DFT results

[a learned potential (on structures that it relaxed and DFT didn't)] ordered MgTe₀.₂₅Se₀.₇₅ (space group I4̄2m, no. 121), ion: Mg, by: vacancy, directions: 1: migration barrier for Mg by vacancies along the easiest path, by a learned potential = 0.61 eV